Simulation summary

FeNi₂B₃ (space group No. 12) by PBE → mean separation ⟨d⟩ between iron and its 7 closest neighbors 2.130 Å